At the B2GP-PLYP-D3(BJ)//ωB97X-D3(BJ) level, the gas-phase dissociative electron attachment e⁻ + Mo(iPrCp)H2 → Mo(iPrCp)H⁻ + H (remark: not checked against measurements; a ground state's spin is unsure) shows a thermochemical threshold energy at 0 K of 1.97 eV.

According to r2SCAN-D4//ωB97X-D3(BJ), the gas-phase ion-pair formation e⁻ + NHiPr → MeCH=NH⁺ + CH3⁻ + e⁻ (parent molecule: isopropylaminyl radical) (remark: not checked against measurements) has a thermochemical threshold energy at 0 K of 9.99 eV.

At the LDA level, polar orthorhombic (Pca21) ZrO2 with Be on 9.38% of the cation sites and compensating vacancies on 4.69% of the O sites (stress-free, one quasi-random Zr29Be3O61 cell, single domain, axis 1 the long one and 3 along the polarization as counted from fluorite) (remark: not checked against measurements; the polar phase is strongly distorted; a more distorted form of the stress-free polar phase is lower) shows a piezoelectric constant d33 of -0.3 pm/V, a piezoelectric constant d31 of 2.6 pm/V, a piezoelectric constant d32 of -1.6 pm/V, a piezoelectric constant d15 of 3.8 pm/V, a piezoelectric constant d24 of 10.1 pm/V and a piezoelectric constant d33,f of a clamped film (along c) of 0.02 pm/V.

According to ωB97M-V/SMD//B3LYP-D4, the aqueous cleavage of the Si-O bond of Si(CH(CH3)2)(OH)2-OSiH3 (a cluster model of a low-k film or a silane's monolayer) by water (helped by H3PO4) (1 M etchant, 3 more waters treated explicitly, associative channel) (remark: this method missed its lab check; the change with temperature is unreliable) has a Gibbs energy barrier at 80 °C (largest rise from the reactants or any minimum reached first) of 113.1 kJ/mol, a log10 of the Eyring rate per bond in s⁻¹ (80 °C, 1 mol/L of etchant) of -3.9, a Gibbs energy barrier at 160 °C (largest rise from the reactants or any minimum reached first) of 131.8 kJ/mol and a log10 of the Eyring rate per bond in s⁻¹ (160 °C, 1 mol/L of etchant) of -2.9.

According to ωB97M-V//PBE0-D3(BJ), the gas-phase reaction Zn(acac)2(NH2Me) → Zn(acac)2 + MeNH2 (acac: acetylacetonato) (remark: not checked against measurements) has a bond dissociation enthalpy at 298 K of 47.1 kJ/mol, a Gibbs energy of reaction at 298 K and 1 bar of 6 kJ/mol, a Gibbs energy of reaction at 500 K and 1 bar of -24 kJ/mol and a Gibbs energy of reaction at 700 K and 1 bar of -53 kJ/mol.

According to HISS, N on O's site in amorphous In-Ga-Zn oxide (In:Ga:Zn = 4:1:1) (at an O site originally bonded to In at 2.07 Å, In at 2.10 Å, In at 2.23 Å, Fermi level at the conduction band minimum, against ½N2 and ½O2) (remark: a learned potential made the glass; not checked against measurements, and a related check on crystals missed; one site in one model) has a formation energy (charge +1) of 4.96 eV and a formation energy (charge -1) of 4.25 eV.

At the r2SCAN+rVV10 level, the reaction N-H* + AlMe2Cl → N-AlMeCl* + CH4 (first ligand exchange) on β-Si3N4(0001) terminated with 6.0 NH2 and 6.0 NH groups per nm² (lateral cell area of 1.50 nm²) (remark: not checked against measurements) shows an adsorption energy before reaction (negative if bound) of -1.78 eV, a reaction energy (from the separated reactants to the separated products) of -1.37 eV, a reaction energy (from the separated reactants to the separated products, at the best site found) of -2.21 eV, a reaction energy (from the separated reactants to the adsorbed products, before desorption) of -1.54 eV and a desorption energy of the gaseous product of 0.17 eV.

At the optB88-vdW//r2SCAN+rVV10 level, the reaction O-H* + MoO2Cl2 → O-MoOCl2(OH)* on m-ZrO2(-111) hydroxylated with 4.5 bridging OH nm⁻² (slab cell with a surface area of 1.33 nm²) (remark: r2SCAN+rVV10 missed its lab check on barriers; includes a rearrangement of the surface) shows an activation barrier (from the adsorbed state) of 1.17 eV.

According to LAK on r2SCAN geometries, an In atom (neighbours O at 2.00, 2.04, 2.13 and 2.15 Å; nearest metal Ga at 3.07 Å; 5.13 Å from the defect) at an O vacancy (charge +1; the missing O was bonded to 1 In and 2 Zn; nearest metals Zn at 2.1 Å, Zn at 2.2 Å, In at 2.2 Å, Zn at 3.5 Å and In at 5.0 Å) in reduced-density amorphous InGaZnO4 (ρ = 5.24 g cm⁻³) (remark: a learned potential made the glass; this form is never the stable one in HSE06) has a net s spin on the atom (in its PAW sphere) of 0.004 electrons, a net p spin on the atom (in its PAW sphere) of 0.000 electrons and a net d spin on the atom (in its PAW sphere) of 0.001 electrons.

According to r²SCAN, an Si2=N• dangling bond near the Si3N4/polar GaN interfaces (3.3 Å into the amorphous Si3N4 from interface 2, the N face, (000-1), of GaN against Si3N4, total charge 0, reaction: N-H → bare N + H on a nearby anion) (remark: one path at one site in one model; not checked against measurements) has an energy of the transition state relative to the neutral passivated site alone of 2.01 eV and an energy of the final state relative to the neutral passivated site alone of 1.57 eV.

According to HSE06 on r2SCAN geometries, 3C-SiC:P (F-43m, [P] = 1.5×10²¹ cm⁻³, 3.12% of Si sites) (periodic dopants in charge state q = 0, undoped lattice parameters from r2SCAN, w/o SOC) (remark: not checked against measurements) has a shift of the valence band edge on doping (aligned at the host's cores) of -0.052 eV, a spectral weight kept by the valence band edge of 99 %, a share of the valence band edge on P of 0.8 %, a shift of the conduction band edge on doping (aligned at the host's cores) of -0.095 eV, a spectral weight kept by the conduction band edge of 99 % and a share of the conduction band edge on P of 4.2 %.

At the PBEsol + Landauer transport level, P at the Σ3(112)[1-10] symmetric tilt GB in fcc Ir (interstitial dopant, areal concentration 2.76×10¹⁸ m⁻²) (remark: the same calculation in r2SCAN missed its lab check on pure metals' clean boundaries; may not be converged) shows a specific resistance added to the clean boundary's of -0.108 fΩ m², a specific resistance of 0.455 fΩ m², a mean electron reflection probability of 47.8 % and a Landauer conductance per area of 1.050 ×10¹⁵ S/m².

According to rev-vdW-DF2, adsorbed H2 + adsorbed F → adsorbed HF + adsorbed H over W(110) (remark: this method missed its lab check) has an activation barrier from the separately adsorbed reactants of 0.84 eV.

According to scalar-relativistic Hartree-Fock, a two-atom system of uncharged Si and Rh in free space (ΔE = E_pair − ΣE_atom, lowest electronic state identified) (remark: not checked against measurements) has an interaction energy (1.1 Å apart) of 61.83 eV, an interaction energy (1.2 Å apart) of 37.92 eV, an interaction energy (1.3 Å apart) of 23.11 eV, an interaction energy (1.4 Å apart) of 13.92 eV, an interaction energy (1.5 Å apart) of 8.211 eV and an interaction energy (1.6 Å apart) of 4.698 eV.

At the DD-RSH-CAM level, interstitial W in zinc-blende AlP (F-43m) (remark: a lower state may be missing; a charge may not be stable; this method missed its lab check) shows a highest stable charge of 3 e.

At the HISS level, V_O near the a-HfO2/a-InGaZnO4 interface (interface 1, depth 1.8 Å into a-HfO2, 3 hafnium neighbors) (remark: one site in one model; one charge is only metastable; a charge may be bound only by the small cell; a lower structure may be missing; the same calculation in HSE06 missed its lab check) shows a transition level above valence band of amorphous InGaZnO4 (+2/0) of 4.67 eV.

At the r²SCAN level, an In atom (bonded to 6 O; 3.13 Å from the defect) at interstitial H (charge +1; as a hydroxyl; nearest metals In at 2.6 Å, In at 2.7 Å, In at 2.7 Å, In at 2.8 Å and In at 3.0 Å) in In-Zn-O in the amorphous phase (In:Zn at. ratio 5:1) (remark: such values missed their lab check, which had only other elements; a learned potential made the glass) shows a quadrupole coupling C_Q of ¹¹⁵In of 342 MHz and a field-gradient asymmetry η of 0.26.

At the rev-vdW-DF2 level, an ordered monolayer of the amine C4H11N (R-NH2 → RNH2*, R = butyl) on clean (0001) facet of α-phase Al2O3 (surface density 5.11 molecules per nm², 1 in each cell) (remark: not checked against measurements) shows a reaction energy per molecule (from the uncoated surface and the gas, negative if favourable) of -1.73 eV and a reaction energy per area (from the uncoated surface and the gas, negative if favourable) of -8.8 eV/nm².

At the DD-PBE0 level, missing oxygen atom in amorphous In-Ga oxide with an In-to-Ga atomic ratio of 1:5 (N = 180 atoms, sample 1) (remark: a learned potential made the glass; not checked against measurements) shows a long-range migration barrier from the deepest site (charge +2) of 1.70 eV.

According to ωB97X-D3(BJ), gaseous Cl2⁻ (doublet, anion of: chlorine) has a Cl-Cl distance of 2.597 Å.

At the PBE0-D3(BJ)//ωB97X-D3(BJ) level, Cl⁺ fragment ion production via e⁻ + MoO2ClBr → MoO2Br + Cl⁺ + 2e⁻ in the gas phase (remark: not checked against measurements) shows a thermochemical threshold energy at 0 K of 17.19 eV.

According to ωB97X-D3(BJ), the gas-phase ligand exchange Cu(acac)2 + AlCl3 → Cu(acac)Cl + Al(acac)Cl2 (acac: acetylacetonate) has a Cu-O distance (reacting bond in the first reactant) of 1.92 Å, a Cu-O Mayer bond order (reacting bond in the first reactant) of 1.16, a Hirshfeld charge on the Cu in the first reactant of 0.65 e, a Al-Cl distance (reacting bond in the second reactant) of 2.07 Å, a Al-Cl Mayer bond order (reacting bond in the second reactant) of 1.27 and a Hirshfeld charge on the Al in the second reactant of 0.54 e.

At the ωB97M-V//r2SCAN+rVV10 level, the reaction O-H* + Hf(NEtMe)4 → O-Hf(NEtMe)3* + HNEtMe (Hf(NEtMe)4 = tetrakis(ethylmethylamido)hafnium) at a full inhibitor layer of aniline (bound by aniline + OH* → C6H6N* + H2O; 4.2 per nm²), less one molecule per cell, on non-crystalline HfO2 with 6.7 surface OH groups per square nanometer (slab cell with a surface area of 1.19 nm²) (remark: not checked against measurements; a surface atom is drawn up, over an unknown barrier; one patch of a glass that a learned potential made) shows a reaction energy (from the separated reactants to the adsorbed products) of -0.77 eV and a reaction energy (from the separated reactants to the separated products) of 0.46 eV.

At the transition-state theory on r2SCAN+rVV10 level, a single Ru adatom on Cu(100) with Ni in a quarter of its top layer (remark: not checked against measurements; the added element's arrangement is assumed) shows a rate per path of hopping in the easiest direction (25 °C) of 5.8e-08 s⁻¹, a rate per path of hopping in the easiest direction (100 °C) of 0.00057 s⁻¹, a rate per path of hopping in the easiest direction (250 °C) of 20 s⁻¹ and a rate per path of hopping in the easiest direction (400 °C) of 6800 s⁻¹.